First-principles data

Formula, Symmetry, Case, Theory, Remark, Result, expt.
intermetallic Cr3MnAl2, P4mm, -, r2SCAN, -, density of states within about 0.2 eV of the Fermi energy 0.622 states/eV per atom, -
intermetallic TiZrMo4, F-43m, -, r2SCAN, -, density of states within about 0.2 eV of the Fermi energy 0.533 states/eV per atom, -
WC-type zirconium monosulfide, -, -, LDA, -, density of states within about 0.2 eV of the Fermi energy 0.135 states/eV per atom, -
ruthenium gallium phosphide (Ru2GaP), P4/mmm, using the Ru2AlP cell parameters, HISS, -, density of states within about 0.2 eV of the Fermi energy 0.140 states/eV per atom, -
intermetallic NbCoMo4, Cmmm, using the NbWMo4 cell parameters, r2SCAN, -, density of states within about 0.2 eV of the Fermi energy 0.837 states/eV per atom; spin polarization around the Fermi energy 14.94 %; highest spin magnetic moment among all atomic sites 1.985 μB, -
Mn5W, C2/m, -, PBEsol, -, density of states within about 0.2 eV of the Fermi energy 1.352 states/eV per atom; spin polarization around the Fermi energy 40.30 %; highest spin magnetic moment among all atomic sites 1.704 μB, -
intermetallic Co2NiAl, P4/mmm, -1% [110] uniaxial strain, HSE06, -, "density of states within about 0.2 eV of the Fermi energy 0.269 states/eV per atom; spin polarization around the Fermi energy 2.17 %; highest spin magnetic moment among all atomic sites 1.984 μB; strain energy 1.367 meV/atom; uniaxial stress (+ tensile, − compressive) -3.860 GPa", -
Ti2CS, R3m, using the Hf2CS cell parameters, HSE06, "doubtful: the average over energy may be far from the value at the Fermi level itself, and can even change the other way", density of states within about 0.2 eV of the Fermi energy 0.200 states/eV per atom, -
Pt3Se4Te2, P3m1, at 2 GPa, r2SCAN+D3(BJ), -, density of states within about 0.2 eV of the Fermi energy 0.293 states/eV per atom, -
Ti2SiGe3, Amm2, -, r2SCAN, -, density of states within about 0.2 eV of the Fermi energy 0.799 states/eV per atom; Drude plasma energy ħω_p averaged over directions 5.704 eV; ρ × λ (directional average) 8.208 10⁻¹⁶ Ω m², -
niobium zinc carbide (Nb2ZnC), P6_3/mmc, biaxially strained by +1% in the (10-10) plane, PBEsol, -, density of states within about 0.2 eV of the Fermi energy 0.379 states/eV per atom; strain energy 2.823 meV/atom; average in-plane stress (σxx + σyy)/2 (tensile > 0) 3.068 GPa, -
intermetallic Rh3Pt, Pm-3m, -, rev-vdW-DF2, -, density of states within about 0.2 eV of the Fermi energy 1.626 states/eV per atom; ⟨vF⟩ 4.041 10⁵ m/s; relative total energy (I4/mmm phase taken as zero) 3.45 meV/atom, -
MoSi2-type Au2Al, -, -, rSCAN, -, density of states within about 0.2 eV of the Fermi energy 0.226 states/eV per atom; ⟨vF⟩ 12.23 10⁵ m/s, -
intermetallic Ag4AuSn, C2, -3.6% axial strain along [001] at fixed cross-section, LDA, -, "density of states within about 0.2 eV of the Fermi energy 0.256 states/eV per atom; uniaxial stress (+ tensile, − compressive) -7.842 GPa", -
LuZr3N4, Cmmm, -, WC, -, density of states within about 0.2 eV of the Fermi energy 0.276 states/eV per atom, -
WRu2Ni, P4/mmm, -2% uniaxial strain along [001], PBEsol, -, "density of states within about 0.2 eV of the Fermi energy 0.577 states/eV per atom; ⟨vF⟩ 4.646 10⁵ m/s; strain energy 4.047 meV/atom; uniaxial stress (+ tensile, − compressive) -4.887 GPa", -
Hf3TiCN3, Pmmm, -, MS0, -, density of states within about 0.2 eV of the Fermi energy 0.347 states/eV per atom, -
TiMoSi3C5, P3m1, +1% biaxial strain in the (0001) plane, HSE06, -, density of states within about 0.2 eV of the Fermi energy 0.211 states/eV per atom, -
intermetallic Hf2ZrAg, P4/mmm, -, r2SCAN-L, -, density of states within about 0.2 eV of the Fermi energy 0.805 states/eV per atom; ⟨vF⟩ 2.861 10⁵ m/s, -
body-centered cubic potassium metal, -, biaxially strained by -2% in the (001) plane, PBEsol, -, "density of states within about 0.2 eV of the Fermi energy 0.738 states/eV per atom; ⟨vF⟩ 8.281 10⁵ m/s; Drude plasma energy ħω_p averaged over directions 4.240 eV; intraband plasma frequency ωp (E ∥ ab) 4.239 eV; ħω_p,c 4.243 eV; ρ × λ (directional average) 21.67 10⁻¹⁶ Ω m²", "unstrained K (Im-3m): plasma energy 3.9 eV, plasma energy 3.84 eV (300 K, extrapolated from infrared, Drude fit from infrared); unstrained K (bcc, Im-3m): plasma energy 3.72 eV (optical)"
Hf2Nb2CN2, Imm2, -, r2SCAN+SOC, -, density of states within about 0.2 eV of the Fermi energy 0.352 states/eV per atom, -
intermetallic Cd2Zn3, P-3m1, using the Au2Zn3 cell parameters, r2SCAN, -, density of states within about 0.2 eV of the Fermi energy 0.232 states/eV per atom, -
intermetallic Au3Ag2, C2/m, biaxially strained by -2.4% in the (001) plane, LDA, -, density of states within about 0.2 eV of the Fermi energy 0.274 states/eV per atom, -
intermetallic HfAg2, P6/mmm, -, TM, -, density of states within about 0.2 eV of the Fermi energy 0.599 states/eV per atom; ⟨vF⟩ 5.278 10⁵ m/s, -